Simulation summary

Within r²SCAN, diffusion of Cu-site Pd via Cu vacancies in copper (path: the lowest for long-range travel) (remark: a rival form or path lies close; the same calculation in PBEsol missed its lab check) is found to have a migration volume (positive if pressure raises the barrier) of 1.0 Å^3, a lowest slope of migration energy vs. tensile biaxial strain in the (111) plane among hop orientations of -36 meV/%, a biaxial strain sensitivity of the activation energy for migration, (111) plane, tension positive, signed maximum over orientations of 9 meV/%, a lower limit over orientations of the slope of hopping barrier versus tensile strain, uniaxial loading along [100] of -64 meV/% and a largest (most positive) strain coefficient of the migration energy among orientations, under uniaxial tension along [100] of 29 meV/%. Within RPBE, Ga migration by the vacancy mechanism in alpha-Ti (P63/mmc) (path: the lowest for long-range travel within one plane, on Ti's site, paired with a vacancy of Ti) (remark: a rival form or path lies close; the same calculation in PBEsol missed its lab check) is found to have a migration volume (positive if pressure raises the barrier) of 2.6 Å^3, a strain derivative of the migration barrier for biaxial strain in the (001) plane (tensile positive) of -72 meV/%, a lower limit over orientations of the slope of hopping barrier versus tensile strain, uniaxial loading along [100] of -60 meV/% and a largest (most positive) strain coefficient of the migration energy among orientations, under uniaxial tension along [100] of 54 meV/%.